DFT results

When the initial uptake of bis(tert-butylimido)bis(dimethylamido)molybdenum after the inhibitor pyridine (100 Pa; a layer with a one-molecule gap in each cell wherever it stays) on bare Mo(110) vs. a-SiO2 (4.1 OH/nm²) (partial pressure of the precursor: 10 Pa) is calculated with transition-state theory on r²SCAN+rVV10 (no better than guessing on published processes) (remark: this method missed its lab check on sticking probabilities; first steps on ideal surfaces, not a film's selectivity; one patch of a glass that a learned potential made; the limits are for a further step that takes 1 s or no time; the slab has a lower form; this approach missed its lab check on selectivity; uptake on Mo(110) is rough; uptake on SiO2 may be too high), the lower limit of log10 of the uptake rate on Mo(110) over that on SiO2 (150 °C) is -26.3, the lower limit of log10 of the uptake rate on Mo(110) over that on SiO2 (250 °C) is -23.2, the lower limit of log10 of the uptake rate on Mo(110) over that on SiO2 (350 °C) is -21.6, the upper limit of log10 of the uptake rate on Mo(110) over that on SiO2 (150 °C) is -21.1, the upper limit of log10 of the uptake rate on Mo(110) over that on SiO2 (250 °C) is -18.9 and the upper limit of log10 of the uptake rate on Mo(110) over that on SiO2 (350 °C) is -17.5.